Q: What does r2SCAN give for Ra2Os7O18 (P-1)?
A: The net spin moment (with spin-orbit coupling) is 0.74 μB per formula unit.

Task: estimate the r2SCAN+rVV10 result for monoclinic Ba$_6$Bi$_2$AsSe (P2$_1$/c, monoclinic).
Answer: net spin moment (with spin-orbit coupling) 0.96 μB per formula unit